r2SCAN+D3(BJ) gives the hafnium tin sulfide HfSn₂S₆ (space group R3̄) a density of 4.858 g/cm³, a mean distance to the nearest neighbour of 2.565 Å, a lattice constant a of 6.343 Å, a lattice constant c of 17.90 Å and a mean distance from the Sn site to its 6 nearest neighbours of 2.565 Å.

TASK gives the lanthanum gold sulfide La₅AuS₈ (space group I4̄) a computed smallest direct gap of 2.163 eV.

r²SCAN gives Cd₂SnSSe₂ (space group P3m1) a hole mass (harmonic mean over directions) of 0.594 m_e.

r2SCAN+D3(BJ) gives ordered Mg₀.₇₅Zn₀.₂₅S₀.₅Se₀.₅ (space group R3m) (remark: without LO-TO splitting) a highest zone-center phonon frequency of 394 cm-1.

PET-OMAD-S (machine-learned potential) gives ScPdSn (space group F-43m) a longitudinal speed of sound in a polycrystal of 4.139 km/s, a transverse speed of sound in a polycrystal of 1.529 km/s and an elastic Debye temperature of 187.1 K.

PBEsol gives the Zn-Rh compound ZnRh₂ (space group Fd3̄m) a Poisson's ratio (Hill average) of 0.384, a longitudinal speed of sound in a polycrystal of 5.031 km/s, a transverse speed of sound in a polycrystal of 2.180 km/s and an elastic Debye temperature of 298.0 K.

r²SCAN predicts that ScSi₂NbO₈ (space group I4̄) (remark: without LO-TO splitting) has a highest zone-center phonon frequency of 895 cm-1.

BEEF-vdW predicts that hexagonal Sb₂Te ((0001)-plane biaxial strain: +3%) has a volume of 34.9 Å³/atom.

vdW-DF3-opt2 predicts that Sc₂Se₂Te (space group Immm) (remark: doubtful) has a mean electron effective mass of 0.43 m_e.

PBEsol predicts that ordered Au₂ZrSe₁.₅S₁.₅ (space group Cm) (remark: doubtful) has a lattice constant a of 18.80 Å.

LDA gives Mg2SSe (space group P-4m2) an energy relative to the R-3m structure of 64.76 meV/atom.

r²SCAN predicts that Co₄As₃PSeS₃ (space group R3) has a mean electron effective mass of 3.83 m_e.

SevenNet-0 (machine-learned potential) predicts that TaTiMo2 (space group C2/m) has a formation energy of -0.23 eV/atom.

RPA@r2SCAN gives MgZnO2 (space group P-6m2) a formation energy of -2.34 eV/atom.

EV93 gives the potassium lead fluoride KPbF₃ (space group Pmmn) (remark: doubtful) a mean electron effective mass of 0.85 m_e.

r²SCAN gives ordered Cd₀.₄Zn₀.₆S₀.₄Se₀.₆ (space group R3m) ((112̄0)-plane biaxial strain: -2%) (remark: without LO-TO splitting) a highest zone-center phonon frequency of 335 cm-1.